DFT results

rev-vdW-DF2 run on PbBrI in P3m1, +0.8% biaxial strain in the (0001) plane finished: ΔE vs. the undeformed cell = 0.393 meV/atom, direction-averaged in-plane stress σip (positive for tension) = 0.217 GPa
DFT-PBE run on Ag2PdP2O7 in C2/c, no. 15, +2% (010) biaxial strain finished: ΔE vs. the undeformed cell = 1.849 meV/atom, direction-averaged in-plane stress σip (positive for tension) = 0.964 GPa
DFT (r2SCAN) run on NiAl5 in C2/m, no. 12, +4.5% (001) biaxial strain (remark: doubtful) finished: ΔE vs. the undeformed cell = 29.61 meV/atom
SevenNet-l3i5 (machine-learned potential) run on GaAlNP in P3m1, no. 156, +1.6% (0001) biaxial strain finished: ΔE vs. the undeformed cell = 3.653 meV/atom, direction-averaged in-plane stress σip (positive for tension) = 2.397 GPa
MACE-MPA-0 (machine-learned potential) run on Ge5SiN8 in R-3m, +2% biaxial strain in the (10-10) plane, other dimensions held finished: ΔE vs. the undeformed cell = 12.56 meV/atom, direction-averaged in-plane stress σip (positive for tension) = 9.693 GPa
DFT-PBE run on ZnHfF6 in Fm-3m, no. 225, -2.4% (110) biaxial strain finished: ΔE vs. the undeformed cell = 8.096 meV/atom, direction-averaged in-plane stress σip (positive for tension) = -3.210 GPa
GFN1-xTB (tight binding) run on ordered W0.5Mo0.5Se2 in Pmma, no. 51, +1% (100) biaxial strain finished: ΔE vs. the undeformed cell = 2.134 meV/atom, direction-averaged in-plane stress σip (positive for tension) = 1.739 GPa
DFT (r2SCAN) run on MoTe4Br, atomically thin sheet, εyy = +2%, other strain components zero, y in-plane and ⊥ shortest lattice vector finished: ΔE vs. the undeformed cell = 0.494 meV/atom, uniaxial membrane stress (negative in compression) = 0.220 N/m